Simulation summary

With band alignment (HSE06, as a correction to r²SCAN), we obtain for the (001) face of Ti3SnO8 [P2, no. 3] (against: GaAs) a HSE06 conduction band offset relative to GaAs of -0.28 eV, a HSE06 valence band offset (hole barrier) from GaAs of 2.94 eV and a HSE06 limiting barrier height for carriers from GaAs of -0.28 eV.